DFT results

- SrTh2O4(O2) (#194): r²SCAN electronic dielectric permittivity εel (r2SCAN meta-GGA) 4.04
- Pb2MgF6 (#139): r²SCAN electronic dielectric permittivity εel (r2SCAN meta-GGA) 3.15
- Bi2Si2O7 (#2): r²SCAN electronic dielectric permittivity εel (r2SCAN meta-GGA) 3.60
- AgBiOI2 (P4/nmm): r²SCAN electronic dielectric permittivity εel (r2SCAN meta-GGA) 6.41
- Li5NCl2 (R-3m): r²SCAN electronic dielectric permittivity εel (r2SCAN meta-GGA) 3.39
- LiTaNi2Sb2 (#122): r²SCAN electronic dielectric permittivity εel (r2SCAN meta-GGA) 18.34
- Lu10O11(SeO3)4 (#1): r²SCAN electronic dielectric permittivity εel (r2SCAN meta-GGA) 3.68
- AlSeBr (#29): r²SCAN electronic dielectric permittivity εel (r2SCAN meta-GGA) 4.10
- Cu5ScS4 (#111): r²SCAN electronic dielectric permittivity εel (r2SCAN meta-GGA) 8.84
- KSnBr3 (R3c): r²SCAN electronic dielectric permittivity εel (r2SCAN meta-GGA) 4.11
- tetragonal potassium hexafluoroantimonate (#132): r²SCAN electronic dielectric permittivity εel (r2SCAN meta-GGA) 1.89
- Ge2SeS (#160): r²SCAN electronic dielectric permittivity εel (r2SCAN meta-GGA) 14.17
- HgAl2O4 (Pnnm): r²SCAN electronic dielectric permittivity εel (r2SCAN meta-GGA) 4.04
- K2NiPt2S4 (#69): r²SCAN electronic dielectric permittivity εel (r2SCAN meta-GGA) 6.31
- BaCaPb (Pnma): r²SCAN electronic dielectric permittivity εel (r2SCAN meta-GGA) 15.50
- NaCaSb (#216): r²SCAN electronic dielectric permittivity εel (r2SCAN meta-GGA) 6.04
- rhodium(III) oxide (#12): r²SCAN electronic dielectric permittivity εel (r2SCAN meta-GGA) 10.13
- Na4CdAs2 (#166): r²SCAN electronic dielectric permittivity εel (r2SCAN meta-GGA) 5.86
- potassium hexafluorostannate (#14): r²SCAN electronic dielectric permittivity εel (r2SCAN meta-GGA) 1.78
- NaVWO6 (#8): r²SCAN electronic dielectric permittivity εel (r2SCAN meta-GGA) 3.79
- MgTa2S4 (#58): r²SCAN electronic dielectric permittivity εel (r2SCAN meta-GGA) 11.21
- KBiP2O7 (#1): r²SCAN electronic dielectric permittivity εel (r2SCAN meta-GGA) 2.88
- Zn4N2ICl (#31): r²SCAN electronic dielectric permittivity εel (r2SCAN meta-GGA) 5.06
- KCdAs (#194): r²SCAN electronic dielectric permittivity εel (r2SCAN meta-GGA) 11.59